According to PBEsol + Boltzmann transport with a constant mean free path, Cu2BaAs2 (I4/mmm) (r2SCAN structure) (remark: not checked against measurements) has a transverse orbital magnetoresistance Δρ/ρ (averaged over three axes, with field times mean free path at 100 T nm) of 1.6 %, a transverse orbital magnetoresistance Δρ/ρ (averaged over three axes, with field times mean free path at 1000 T nm) of 42 %, a longitudinal orbital magnetoresistance Δρ/ρ (averaged over three axes, with field times mean free path at 100 T nm) of 0.70 % and a longitudinal orbital magnetoresistance Δρ/ρ (averaged over three axes, with field times mean free path at 1000 T nm) of 13 %.
According to HSE06 + Boltzmann transport with a constant mean free path, Nb5Si3B (P63/mcm) (r2SCAN structure) (remark: not checked against measurements) has a transverse orbital magnetoresistance Δρ/ρ (averaged over three axes, with field times mean free path at 100 T nm) of 4.6 %, a transverse orbital magnetoresistance Δρ/ρ (averaged over three axes, with field times mean free path at 1000 T nm) of 88 %, a longitudinal orbital magnetoresistance Δρ/ρ (averaged over three axes, with field times mean free path at 100 T nm) of 2.4 % and a longitudinal orbital magnetoresistance Δρ/ρ (averaged over three axes, with field times mean free path at 1000 T nm) of 30 %.
At the PBEsol + Boltzmann transport with a constant mean free path level, Mg2Ir5GeB2 (P4/mbm) (r2SCAN structure) (remark: not checked against measurements) shows a transverse orbital magnetoresistance Δρ/ρ (averaged over three axes, with field times mean free path at 100 T nm) of 3.8 %, a transverse orbital magnetoresistance Δρ/ρ (averaged over three axes, with field times mean free path at 1000 T nm) of 89 %, a longitudinal orbital magnetoresistance Δρ/ρ (averaged over three axes, with field times mean free path at 100 T nm) of 2.4 % and a longitudinal orbital magnetoresistance Δρ/ρ (averaged over three axes, with field times mean free path at 1000 T nm) of 44 %.
At the r2SCAN with spin–orbit coupling + Boltzmann transport with a constant mean free path level, Pd2BaSb2 (I4/mmm) (r2SCAN structure) (remark: not checked against measurements; without dispersion, so weakly bound layers or chains may lie too far apart) shows a transverse orbital magnetoresistance Δρ/ρ (averaged over three axes, with field times mean free path at 100 T nm) of 0.66 %, a transverse orbital magnetoresistance Δρ/ρ (averaged over three axes, with field times mean free path at 1000 T nm) of 24 %, a longitudinal orbital magnetoresistance Δρ/ρ (averaged over three axes, with field times mean free path at 100 T nm) of 0.17 % and a longitudinal orbital magnetoresistance Δρ/ρ (averaged over three axes, with field times mean free path at 1000 T nm) of 7.2 %.
At the LAK + Boltzmann transport with a constant mean free path level, MAX-phase GaTi2C (r2SCAN structure) (remark: not checked against measurements) shows a transverse orbital magnetoresistance Δρ/ρ (averaged over three axes, with field times mean free path at 100 T nm) of 2.0 %, a transverse orbital magnetoresistance Δρ/ρ (averaged over three axes, with field times mean free path at 1000 T nm) of 55 %, a longitudinal orbital magnetoresistance Δρ/ρ (averaged over three axes, with field times mean free path at 100 T nm) of 0.52 % and a longitudinal orbital magnetoresistance Δρ/ρ (averaged over three axes, with field times mean free path at 1000 T nm) of 9.1 %.
At the HSE06 + Boltzmann transport with a constant mean free path level, Co6ZrGe6 (P6/mmm) (r2SCAN structure) (remark: not checked against measurements) shows a transverse orbital magnetoresistance Δρ/ρ (averaged over three axes, with field times mean free path at 100 T nm) of 1.7 %, a transverse orbital magnetoresistance Δρ/ρ (averaged over three axes, with field times mean free path at 1000 T nm) of 39 %, a longitudinal orbital magnetoresistance Δρ/ρ (averaged over three axes, with field times mean free path at 100 T nm) of 0.59 % and a longitudinal orbital magnetoresistance Δρ/ρ (averaged over three axes, with field times mean free path at 1000 T nm) of 13 %.
At the HSE06 + Boltzmann transport with a constant mean free path level, Cu3Au-type InMg3 (r2SCAN structure) (remark: not checked against measurements) shows a transverse orbital magnetoresistance Δρ/ρ (averaged over three axes, with field times mean free path at 100 T nm) of 2.4 %, a transverse orbital magnetoresistance Δρ/ρ (averaged over three axes, with field times mean free path at 1000 T nm) of 49 %, a longitudinal orbital magnetoresistance Δρ/ρ (averaged over three axes, with field times mean free path at 100 T nm) of 1.8 % and a longitudinal orbital magnetoresistance Δρ/ρ (averaged over three axes, with field times mean free path at 1000 T nm) of 30 %.
At the LAK + Boltzmann transport with a constant mean free path level, cubic Laves phase Be2Cu (r2SCAN structure) (remark: not checked against measurements) shows a transverse orbital magnetoresistance Δρ/ρ (averaged over three axes, with field times mean free path at 100 T nm) of 1.3 %, a transverse orbital magnetoresistance Δρ/ρ (averaged over three axes, with field times mean free path at 1000 T nm) of 37 %, a longitudinal orbital magnetoresistance Δρ/ρ (averaged over three axes, with field times mean free path at 100 T nm) of 0.61 % and a longitudinal orbital magnetoresistance Δρ/ρ (averaged over three axes, with field times mean free path at 1000 T nm) of 9.8 %.
At the PBEsol + Boltzmann transport with a constant mean free path level, LuHCl (R-3m) (r2SCAN structure) (remark: not checked against measurements; without dispersion, so weakly bound layers or chains may lie too far apart) shows a transverse orbital magnetoresistance Δρ/ρ (averaged over three axes, with field times mean free path at 100 T nm) of 0.80 %, a transverse orbital magnetoresistance Δρ/ρ (averaged over three axes, with field times mean free path at 1000 T nm) of 55 %, a longitudinal orbital magnetoresistance Δρ/ρ (averaged over three axes, with field times mean free path at 100 T nm) of 0.12 % and a longitudinal orbital magnetoresistance Δρ/ρ (averaged over three axes, with field times mean free path at 1000 T nm) of 2.1 %.
At the r2SCAN + Boltzmann transport with a constant mean free path level, In9Pt13 (C2/m) (r2SCAN structure, axes b < c < a) (remark: not checked against measurements) shows a transverse orbital magnetoresistance Δρ/ρ (averaged over three axes, with field times mean free path at 100 T nm) of 3.9 %, a transverse orbital magnetoresistance Δρ/ρ (averaged over three axes, with field times mean free path at 1000 T nm) of 83 %, a longitudinal orbital magnetoresistance Δρ/ρ (averaged over three axes, with field times mean free path at 100 T nm) of 2.0 % and a longitudinal orbital magnetoresistance Δρ/ρ (averaged over three axes, with field times mean free path at 1000 T nm) of 29 %.
According to LAK + Boltzmann transport with a constant mean free path, Rh3La7 (P63mc) (r2SCAN structure) (remark: not checked against measurements) has a transverse orbital magnetoresistance Δρ/ρ (averaged over three axes, with field times mean free path at 100 T nm) of 6.7 %, a transverse orbital magnetoresistance Δρ/ρ (averaged over three axes, with field times mean free path at 1000 T nm) of 140 %, a longitudinal orbital magnetoresistance Δρ/ρ (averaged over three axes, with field times mean free path at 100 T nm) of 2.5 % and a longitudinal orbital magnetoresistance Δρ/ρ (averaged over three axes, with field times mean free path at 1000 T nm) of 34 %.
According to LAK + Boltzmann transport with a constant mean free path, AuTi3H3 (Pm-3n) (r2SCAN structure) (remark: not checked against measurements) has a transverse orbital magnetoresistance Δρ/ρ (averaged over three axes, with field times mean free path at 100 T nm) of 1.3 %, a transverse orbital magnetoresistance Δρ/ρ (averaged over three axes, with field times mean free path at 1000 T nm) of 37 %, a longitudinal orbital magnetoresistance Δρ/ρ (averaged over three axes, with field times mean free path at 100 T nm) of 0.26 % and a longitudinal orbital magnetoresistance Δρ/ρ (averaged over three axes, with field times mean free path at 1000 T nm) of 2.8 %.
At the HSE06 + Boltzmann transport with a constant mean free path level, D024 Pd3Hf (P63/mmc) (r2SCAN structure) (remark: not checked against measurements) shows a transverse orbital magnetoresistance Δρ/ρ (averaged over three axes, with field times mean free path at 100 T nm) of 0.79 %, a transverse orbital magnetoresistance Δρ/ρ (averaged over three axes, with field times mean free path at 1000 T nm) of 36 %, a longitudinal orbital magnetoresistance Δρ/ρ (averaged over three axes, with field times mean free path at 100 T nm) of 0.12 % and a longitudinal orbital magnetoresistance Δρ/ρ (averaged over three axes, with field times mean free path at 1000 T nm) of 3.2 %.
According to HSE06 + Boltzmann transport with a constant mean free path, AlLuSi (Cmcm) (r2SCAN structure, axes a < c < b) (remark: not checked against measurements) has a transverse orbital magnetoresistance Δρ/ρ (averaged over three axes, with field times mean free path at 100 T nm) of 1.2 %, a transverse orbital magnetoresistance Δρ/ρ (averaged over three axes, with field times mean free path at 1000 T nm) of 37 %, a longitudinal orbital magnetoresistance Δρ/ρ (averaged over three axes, with field times mean free path at 100 T nm) of 0.44 % and a longitudinal orbital magnetoresistance Δρ/ρ (averaged over three axes, with field times mean free path at 1000 T nm) of 16 %.
At the HSE06 + Boltzmann transport with a constant mean free path level, CsC8 (P6/mmm) (r2SCAN structure) (remark: not checked against measurements) shows a transverse orbital magnetoresistance Δρ/ρ (averaged over three axes, with field times mean free path at 100 T nm) of 0.56 %, a transverse orbital magnetoresistance Δρ/ρ (averaged over three axes, with field times mean free path at 1000 T nm) of 26 %, a longitudinal orbital magnetoresistance Δρ/ρ (averaged over three axes, with field times mean free path at 100 T nm) of 0.49 % and a longitudinal orbital magnetoresistance Δρ/ρ (averaged over three axes, with field times mean free path at 1000 T nm) of 15 %.
According to LAK + Boltzmann transport with a constant mean free path, PbMg2 (Pnma) (r2SCAN structure, axes b < a < c) (remark: not checked against measurements) has a transverse orbital magnetoresistance Δρ/ρ (averaged over three axes, with field times mean free path at 100 T nm) of 3.3 %, a transverse orbital magnetoresistance Δρ/ρ (averaged over three axes, with field times mean free path at 1000 T nm) of 71 %, a longitudinal orbital magnetoresistance Δρ/ρ (averaged over three axes, with field times mean free path at 100 T nm) of 1.2 % and a longitudinal orbital magnetoresistance Δρ/ρ (averaged over three axes, with field times mean free path at 1000 T nm) of 12 %.
At the HSE06 + Boltzmann transport with a constant mean free path level, Cu2MgY2 (P4/mbm) (r2SCAN structure) (remark: not checked against measurements) shows a transverse orbital magnetoresistance Δρ/ρ (averaged over three axes, with field times mean free path at 100 T nm) of 2.7 %, a transverse orbital magnetoresistance Δρ/ρ (averaged over three axes, with field times mean free path at 1000 T nm) of 46 %, a longitudinal orbital magnetoresistance Δρ/ρ (averaged over three axes, with field times mean free path at 100 T nm) of 1.2 % and a longitudinal orbital magnetoresistance Δρ/ρ (averaged over three axes, with field times mean free path at 1000 T nm) of 16 %.
At the HSE06 + Boltzmann transport with a constant mean free path level, Pd2Zn (Pnma) (r2SCAN structure, axes b < a < c) (remark: not checked against measurements) shows a transverse orbital magnetoresistance Δρ/ρ (averaged over three axes, with field times mean free path at 100 T nm) of 2.8 %, a transverse orbital magnetoresistance Δρ/ρ (averaged over three axes, with field times mean free path at 1000 T nm) of 51 %, a longitudinal orbital magnetoresistance Δρ/ρ (averaged over three axes, with field times mean free path at 100 T nm) of 0.83 % and a longitudinal orbital magnetoresistance Δρ/ρ (averaged over three axes, with field times mean free path at 1000 T nm) of 13 %.
At the r2SCAN with spin–orbit coupling + Boltzmann transport with a constant mean free path level, petříčekite (CuSe2) (r2SCAN structure, axes c < a < b) (remark: not checked against measurements) shows a transverse orbital magnetoresistance Δρ/ρ (averaged over three axes, with field times mean free path at 100 T nm) of 0.62 %, a transverse orbital magnetoresistance Δρ/ρ (averaged over three axes, with field times mean free path at 1000 T nm) of 18 %, a longitudinal orbital magnetoresistance Δρ/ρ (averaged over three axes, with field times mean free path at 100 T nm) of 0.20 % and a longitudinal orbital magnetoresistance Δρ/ρ (averaged over three axes, with field times mean free path at 1000 T nm) of 6.8 %.
According to r2SCAN with spin–orbit coupling + Boltzmann transport with a constant mean free path, Tl (P63/mmc) (r2SCAN structure) (remark: not checked against measurements) has a transverse orbital magnetoresistance Δρ/ρ (averaged over three axes, with field times mean free path at 100 T nm) of 0.62 %, a transverse orbital magnetoresistance Δρ/ρ (averaged over three axes, with field times mean free path at 1000 T nm) of 19 %, a longitudinal orbital magnetoresistance Δρ/ρ (averaged over three axes, with field times mean free path at 100 T nm) of 0.23 % and a longitudinal orbital magnetoresistance Δρ/ρ (averaged over three axes, with field times mean free path at 1000 T nm) of 8.4 %.
At the LAK + Boltzmann transport with a constant mean free path level, Au4Zr (Pnma) (r2SCAN structure, axes b < a < c) (remark: not checked against measurements) shows a transverse orbital magnetoresistance Δρ/ρ (averaged over three axes, with field times mean free path at 100 T nm) of 2.0 %, a transverse orbital magnetoresistance Δρ/ρ (averaged over three axes, with field times mean free path at 1000 T nm) of 48 %, a longitudinal orbital magnetoresistance Δρ/ρ (averaged over three axes, with field times mean free path at 100 T nm) of 0.96 % and a longitudinal orbital magnetoresistance Δρ/ρ (averaged over three axes, with field times mean free path at 1000 T nm) of 19 %.
According to HSE06 + Boltzmann transport with a constant mean free path, AlScGe (Cmcm) (r2SCAN structure, axes a < c < b) (remark: not checked against measurements) has a transverse orbital magnetoresistance Δρ/ρ (averaged over three axes, with field times mean free path at 100 T nm) of 1.2 %, a transverse orbital magnetoresistance Δρ/ρ (averaged over three axes, with field times mean free path at 1000 T nm) of 35 %, a longitudinal orbital magnetoresistance Δρ/ρ (averaged over three axes, with field times mean free path at 100 T nm) of 0.51 % and a longitudinal orbital magnetoresistance Δρ/ρ (averaged over three axes, with field times mean free path at 1000 T nm) of 15 %.
At the HSE06 + Boltzmann transport with a constant mean free path level, Ni2LaSi (R-3m) (r2SCAN structure) (remark: not checked against measurements) shows a transverse orbital magnetoresistance Δρ/ρ (averaged over three axes, with field times mean free path at 100 T nm) of 1.3 %, a transverse orbital magnetoresistance Δρ/ρ (averaged over three axes, with field times mean free path at 1000 T nm) of 24 %, a longitudinal orbital magnetoresistance Δρ/ρ (averaged over three axes, with field times mean free path at 100 T nm) of 0.59 % and a longitudinal orbital magnetoresistance Δρ/ρ (averaged over three axes, with field times mean free path at 1000 T nm) of 13 %.
According to LAK + Boltzmann transport with a constant mean free path, fluorite-type Ga2Au (r2SCAN structure) (remark: not checked against measurements) has a transverse orbital magnetoresistance Δρ/ρ (averaged over three axes, with field times mean free path at 100 T nm) of 0.95 %, a transverse orbital magnetoresistance Δρ/ρ (averaged over three axes, with field times mean free path at 1000 T nm) of 24 %, a longitudinal orbital magnetoresistance Δρ/ρ (averaged over three axes, with field times mean free path at 100 T nm) of 0.84 % and a longitudinal orbital magnetoresistance Δρ/ρ (averaged over three axes, with field times mean free path at 1000 T nm) of 20 %.
At the LAK + Boltzmann transport with a constant mean free path level, GaNi2Sc (Fm-3m) (r2SCAN structure) (remark: not checked against measurements) shows a transverse orbital magnetoresistance Δρ/ρ (averaged over three axes, with field times mean free path at 100 T nm) of 0.77 %, a transverse orbital magnetoresistance Δρ/ρ (averaged over three axes, with field times mean free path at 1000 T nm) of 23 %, a longitudinal orbital magnetoresistance Δρ/ρ (averaged over three axes, with field times mean free path at 100 T nm) of 0.24 % and a longitudinal orbital magnetoresistance Δρ/ρ (averaged over three axes, with field times mean free path at 1000 T nm) of 6.6 %.
At the r2SCAN with spin–orbit coupling + Boltzmann transport with a constant mean free path level, fcc YH2 (r2SCAN structure) (remark: not checked against measurements) shows a transverse orbital magnetoresistance Δρ/ρ (averaged over three axes, with field times mean free path at 100 T nm) of 0.063 %, a transverse orbital magnetoresistance Δρ/ρ (averaged over three axes, with field times mean free path at 1000 T nm) of 5.4 %, a longitudinal orbital magnetoresistance Δρ/ρ (averaged over three axes, with field times mean free path at 100 T nm) of 0.057 % and a longitudinal orbital magnetoresistance Δρ/ρ (averaged over three axes, with field times mean free path at 1000 T nm) of 4.7 %.
At the r2SCAN + Boltzmann transport with a constant mean free path level, Bi2Ni3S2 (C2/m) (r2SCAN structure, axes c < b < a) (remark: not checked against measurements) shows a transverse orbital magnetoresistance Δρ/ρ (averaged over three axes, with field times mean free path at 100 T nm) of 1.4 %, a transverse orbital magnetoresistance Δρ/ρ (averaged over three axes, with field times mean free path at 1000 T nm) of 41 %, a longitudinal orbital magnetoresistance Δρ/ρ (averaged over three axes, with field times mean free path at 100 T nm) of 0.79 % and a longitudinal orbital magnetoresistance Δρ/ρ (averaged over three axes, with field times mean free path at 1000 T nm) of 18 %.
According to LAK + Boltzmann transport with a constant mean free path, D019 WIr3 (P63/mmc) (r2SCAN structure) (remark: not checked against measurements) has a transverse orbital magnetoresistance Δρ/ρ (averaged over three axes, with field times mean free path at 100 T nm) of 0.89 %, a transverse orbital magnetoresistance Δρ/ρ (averaged over three axes, with field times mean free path at 1000 T nm) of 26 %, a longitudinal orbital magnetoresistance Δρ/ρ (averaged over three axes, with field times mean free path at 100 T nm) of 0.25 % and a longitudinal orbital magnetoresistance Δρ/ρ (averaged over three axes, with field times mean free path at 1000 T nm) of 5.9 %.
At the LAK + Boltzmann transport with a constant mean free path level, hexagonal YPdAl (P-62m) (r2SCAN structure) (remark: not checked against measurements) shows a transverse orbital magnetoresistance Δρ/ρ (averaged over three axes, with field times mean free path at 100 T nm) of 2.7 %, a transverse orbital magnetoresistance Δρ/ρ (averaged over three axes, with field times mean free path at 1000 T nm) of 60 %, a longitudinal orbital magnetoresistance Δρ/ρ (averaged over three axes, with field times mean free path at 100 T nm) of 1.4 % and a longitudinal orbital magnetoresistance Δρ/ρ (averaged over three axes, with field times mean free path at 1000 T nm) of 26 %.
At the HSE06 + Boltzmann transport with a constant mean free path level, AuLa (Cmcm) (r2SCAN structure, axes a < c < b) (remark: not checked against measurements) shows a transverse orbital magnetoresistance Δρ/ρ (averaged over three axes, with field times mean free path at 100 T nm) of 1.6 %, a transverse orbital magnetoresistance Δρ/ρ (averaged over three axes, with field times mean free path at 1000 T nm) of 43 %, a longitudinal orbital magnetoresistance Δρ/ρ (averaged over three axes, with field times mean free path at 100 T nm) of 0.73 % and a longitudinal orbital magnetoresistance Δρ/ρ (averaged over three axes, with field times mean free path at 1000 T nm) of 17 %.
According to HSE06 + Boltzmann transport with a constant mean free path, TiAs2 (Pnnm) (r2SCAN structure, axes c < a < b) (remark: not checked against measurements) has a transverse orbital magnetoresistance Δρ/ρ (averaged over three axes, with field times mean free path at 100 T nm) of 3.1 %, a transverse orbital magnetoresistance Δρ/ρ (averaged over three axes, with field times mean free path at 1000 T nm) of 84 %, a longitudinal orbital magnetoresistance Δρ/ρ (averaged over three axes, with field times mean free path at 100 T nm) of 1.1 % and a longitudinal orbital magnetoresistance Δρ/ρ (averaged over three axes, with field times mean free path at 1000 T nm) of 15 %.
According to r2SCAN + Boltzmann transport with a constant mean free path, Rh5B4 (P63/mmc) (r2SCAN structure) (remark: not checked against measurements) has a transverse orbital magnetoresistance Δρ/ρ (averaged over three axes, with field times mean free path at 100 T nm) of 2.4 %, a transverse orbital magnetoresistance Δρ/ρ (averaged over three axes, with field times mean free path at 1000 T nm) of 56 %, a longitudinal orbital magnetoresistance Δρ/ρ (averaged over three axes, with field times mean free path at 100 T nm) of 1.2 % and a longitudinal orbital magnetoresistance Δρ/ρ (averaged over three axes, with field times mean free path at 1000 T nm) of 19 %.